First-principles data

According to r2SCAN, O diffusion along the Σ3 (112)[1-10] symmetric tilt grain boundary in bcc Mo (remark: this method missed its lab check) has an activation energy including any defect formation (along [1-10]) of 1.03 eV and an activation energy including any defect formation (along [11-1]) of 1.34 eV. At the RPBE level, Rh self-diffusion along the coincidence interface of Rh(111) with bcc Ta(110) (matched at 6:5 surface cells, rotated by 19.5°, Ta strained by -0.4% and -2.4%) (remark: the same calculation in r2SCAN missed its lab check; an idealized interface; metastable, as the host can rebuild around the defect) shows an activation energy including any defect formation (along [-101]) of 2.89 eV and an activation energy including any defect formation (along [1-21]) of 2.90 eV.